Crystal	Symmetry	System	expt.	Functional	Result
monoclinic Ni$_{4}$PtPd$_{3}$Fe$_{4}$Co$_{4}$	C2/m, no. 12	-	-	PET-OMat-S (machine-learned potential)	arithmetic mean of the Voigt and Reuss shear moduli 85.13 GPa; E$_{Hill}$ 218.5 GPa; maximum zone-centre vibrational frequency of the computational cell 276.8 cm⁻¹; mixing enthalpy with respect to P2/m CoFePdNi and P2/m CoFePtNi -0.280 meV atom⁻¹; Poisson's ratio (Voigt–Reuss–Hill average) 0.283; polycrystalline P-wave velocity 5.278 km s⁻¹
hexagonal CuTi$_{6}$Te$_{2}$	P$\bar{6}$2m, no. 189	-	-	HISS	calculated band-gap energy 0.00 eV
Co	Fm-3m	(110) surface, 6.1 Å film	Co (Fm-3m): mean surface energy = 2.282 J/m² (high temperature, near melting point)	MEAM (force field)	surface formation energy 2.09 J/m2
Nb3ReSe8	Cm	sheet, 2 layers	-	r2SCAN meta-GGA	magnetic moment per atom 0.14 μB per atom